Calculated properties

Task: estimate the PBEsol ΔSCF on r²SCAN+rVV10 geometries result for a surface Co atom (bonded to 9 Co, and to O of the adsorbate; 0.2 Å above the adsorbate-free surface's top heavy atom; one of 2 alike) beside intact adsorbed O3 on bare Co(0001) (coverage 1.19 per nm²) (remark: its calibration, in a metal, may not carry over; at best metastable, as a reacted form is lower; about the mean of a spin-split line).
Answer: EB(Co 2p3/2) (EF = 0, calibrated to one experimental line) 778.41 eV